Calculated properties

With Boltzmann equation in PBEsol, we obtain for SrZnOTe [P63mc] (temperature: 300) an isotropic average of κ<sub>ph</sub> at T = 300 K from the Peierls-Boltzmann equation at the PBEsol level of 4.17 W/(m·K), a PBEsol Boltzmann-transport lattice thermal conductivity κ<sub>l</sub> along the lowest-κ direction at 300 K of 1.96 W/(m·K), a lattice thermal conductivity anisotropy κ<sub>max</sub>/κ<sub>min</sub> at 300 K (PBEsol, BTE) of 2.69, a mean frequency-normalised phonon broadening at 300 K from Boltzmann transport with the PBEsol functional of 1.66 % and a fraction of lattice thermal conductivity due to wave-like tunneling at 300 K from the Boltzmann transport equation with PBEsol of 1.63 %.